At the PBEsol level, diffusion of the N self-interstitial along the Σ17 (410)[001] symmetric tilt grain boundary in rock-salt TiN (remark: not checked against measurements) shows a segregation energy from the same defect in bulk TiN (negative if bound) of -4.19 eV.